Calculated properties

adsorbate-free Mo (110) facet, surface Mo atom (bonded to 10 Mo, and to 2 C of the adsorbate; level with the adsorbate-free surface's top heavy atom) beside intact adsorbed W(CO)6, θ = 0.89 nm⁻² | r2SCAN on r2SCAN+rVV10 geometries (remark: partly dissociated, with a bond stretched by over 18%) | Mo Bader charge (ground state) 0.33 e | Bader charge of Mo with the core hole (hole charge included) -0.14 e